DFT results

crystal; space group; theory; remark; mixing enthalpy with respect to Pmmm Ru₂Rh₃NiAl₆ and Pmmm Ir₂Rh₃NiAl₆ [meV atom⁻¹]
Al₆NiRh₃RuIr; #69; optB86b-vdW; doubtful: it includes the strain energy of another functional's geometry; -14.02